rhombohedral Cd2 Hf1 O6 Sn1 (space group R3) ((0001) biaxial strain, ε = +1.5%) was studied in PBEsol, where its ΔE vs. the undeformed cell equals 5.522 meV per atom and its direction-averaged in-plane stress σip (positive for tension) equals 4.683 GPa. Within OFR2, AgAlO2 (space group P63/mmc) (+0.75% uniaxial strain along [1-100]) is found to have a ΔE vs. the undeformed cell of 0.470 meV per atom and a uniaxial stress (tension positive) of 1.966 GPa. tetragonal F2 Mn2 O1 Sr2 Te2 (space group I4/mmm) (ε_[110] = -1.5%, uniaxial) was studied in CHGNet 0.3.0 (machine-learned potential), where its ΔE vs. the undeformed cell equals 0.804 meV per atom and its uniaxial stress (tension positive) equals -0.797 GPa. Within PBEsol, orthorhombic O3 Pt1 Sr1 (space group Imma) ((100) biaxial strain, ε = +2%) is found to have a ΔE vs. the undeformed cell of 9.293 meV per atom and a direction-averaged in-plane stress σip (positive for tension) of 5.898 GPa. Within PBEsol, Mg3CdTe4 (space group P-43m) (-1% uniaxial strain along [111]) is found to have a ΔE vs. the undeformed cell of 0.480 meV per atom and a uniaxial stress (tension positive) of -0.435 GPa. Zr2AgAl (space group P4/mmm) (+1% uniaxial strain along [110]) was studied in PET-OMAD-S (machine-learned potential), where its ΔE vs. the undeformed cell equals 0.679 meV per atom and its uniaxial stress (tension positive) equals 1.182 GPa. Within PBEsol, KCaI2Br (space group P1) (+2% biaxial strain in the (001) plane) is found to have a ΔE vs. the undeformed cell of 2.409 meV per atom and a direction-averaged in-plane stress σip (positive for tension) of 0.474 GPa. Within r2SCAN, monoclinic Cd2 Hg3 S1 Te4 (space group Cm) (ε_[010] = -0.8%, uniaxial) is found to have a ΔE vs. the undeformed cell of 0.268 meV per atom and a uniaxial stress (tension positive) of -0.322 GPa.